Simulation summary

When the (201) MgPd₄ surface in P2₁3 is calculated with r2SCAN meta-GGA, the surface energy γ is 1.51 J/m².
When the (211) In₂SnTe surface in I4̄2d is calculated with r2SCAN+rVV10, the surface energy γ is 0.51 J/m².
We ran r2SCAN meta-GGA on the (001) Cs₃Ir₆Ge₅Si surface in Imm2 and found that its surface energy γ is 0.33 J/m².
When the (112̄0) Al₃TaN₄ surface in P3m1 is calculated with r2SCAN meta-GGA, the surface energy γ is 2.08 J/m².
When the (010) surface of RbKTa2Te2O12 in Imm2 is calculated with r2SCAN meta-GGA, the surface energy γ is 1.24 J/m².
When the (100) SrPtO₃ surface in Pnma is calculated with r2SCAN meta-GGA, the surface energy γ is 1.39 J/m².
We ran r2SCAN meta-GGA on the (100) surface of MgZn3Se4 in P-43m and found that its surface energy γ is 0.56 J/m².
When the (21̄1) NaSr₆O₆F surface in P1 is calculated with DFT (PBEsol), the surface energy γ is 0.53 J/m².
When the (210) surface of rock-salt SnSe in Fm-3m is calculated with r2SCAN+rVV10 (remark: perhaps lowered by a distortion), the surface energy γ is 0.34 J/m².
We ran r2SCAN+rVV10 on the (221) surface of antiperovskite La3InO in Pm-3m and found that its surface energy γ is 1.23 J/m².
We ran r2SCAN meta-GGA on the (101̄7) Li₃SiS surface in R3̄m and found that its surface energy γ is 0.48 J/m².
We ran r2SCAN meta-GGA on the (0001) Na₃Be₂ZnP₃ surface in P6̄2m and found that its surface energy γ is 0.57 J/m².
When the (0001) surface of NaSc7Hf2N10 in R3m is calculated with DFT-LDA, the surface energy γ is 1.19 J/m².
When the (221) NiRh₃ surface in Pm3̄m is calculated with r2SCAN meta-GGA, the surface energy γ is 2.32 J/m².
When the (110) surface of Sc3Ag2Zn2 in I4mm is calculated with r2SCAN meta-GGA, the surface energy γ is 1.28 J/m².
We ran r2SCAN meta-GGA on the (110) Na₂HgCd₂Te₄ surface in C2/c and found that its surface energy γ is 0.17 J/m².
When the (011) surface of Ca4Ga2PaTaO12 in P-1 is calculated with r2SCAN meta-GGA, the surface energy γ is 1.18 J/m².
When the (211) surface of Mg2Zn in Ibam is calculated with r2SCAN meta-GGA, the surface energy γ is 0.80 J/m².
We ran r2SCAN meta-GGA on the (011̄8) Ho₂ScOs₇B₂ surface in R3m and found that its surface energy γ is 2.36 J/m².
When the (101) surface of MgB4 in Pnma is calculated with r2SCAN meta-GGA, the surface energy γ is 2.10 J/m².
When the (0001) Zr₃GaC₂Sb surface in R3m is calculated with DFT (PBEsol), the surface energy γ is 0.57 J/m².
We ran r2SCAN meta-GGA on the (110) WB₂ surface in Pmmn and found that its surface energy γ is 2.76 J/m².
We ran r2SCAN meta-GGA on the (102) Cs₂PdAuI₅ surface in P4/mmm and found that its surface energy γ is 0.05 J/m².
We ran r2SCAN+rVV10 on the (100) surface of Mg34SiTe36 in P-4m2 and found that its surface energy γ is 0.47 J/m².